First-principles data

r²SCAN on PBEsol geometries run on Al3Sc in #221, molybdenum atoms randomly occupying scandium lattice sites, 12.0 defects per 100 lattice sites, i.e. 48% of the Sc sublattice finished: rough share of the projected density of states at the Fermi level (on Sc) = 22 %, rough share of the projected density of states at the Fermi level (on Al) = 15 %, rough share of the projected density of states at the Fermi level (on Mo) = 64 %
r²SCAN on PBEsol geometries run on Ru in #194, molybdenum atoms randomly occupying ruthenium lattice sites, defect-to-lattice-site ratio 12.0:100 finished: rough share of the projected density of states at the Fermi level (on Ru) = 89 %, rough share of the projected density of states at the Fermi level (on Mo) = 11 %
r²SCAN on PBEsol geometries run on RuSi in #221, fluorine atoms randomly occupying ruthenium lattice sites, 6.1 defects per 100 lattice sites, i.e. 12% of the Ru sublattice (remark: many defects may have changed form on relaxing) finished: rough share of the projected density of states at the Fermi level (on Si) = 17 %, rough share of the projected density of states at the Fermi level (on Ru) = 82 %, rough share of the projected density of states at the Fermi level (on F) = 2 %